Simulation summary

DFT-PBEsol gives the band of the O-H stretch of hydrogen-bonded OH bonded to Si (the higher in wavenumber of 2 such; one mode per cell) at the reacting site after the step Hf-O-H* + AlMe3 → Hf-O-AlMe2* + CH4 (earlier: HfCl4 binds at O-H and loses Cl as HCl, then H2O replaces the grafted group's Cl with OH, releasing HCl (three times)) on alpha-cristobalite SiO2 (101) surface carrying 4.9 × 10¹⁴ single silanols/cm² (lateral cell size 1.6 nm²) (remark: not checked against measurements; the product may have lower forms; rough, from few k-points) an in-plane IR intensity per cell (x + y) of 1000 km/mol.